First-principles data

MACE-MPA-0 (machine-learned potential) predicts that delafossite AuAlO₂ in R3̄m, No. 166 (initial space group C2/m) has an energy relative to the R-3m structure of 0.00 meV/atom.